{"formula": "Mo", "sg": "Im-3m, No. 229", "case": "constant hydrostatic P = 4 GPa, tension ∥ [111], other σ_ij relaxed, σ and ε referenced to the state under P alone", "xc": "r2SCAN", "minimum phonon frequency over q-points commensurate with a small supercell at a tensile strain of 22.5% (excluding acoustic modes at Γ, imaginary given as negative) [THz]": 0.83}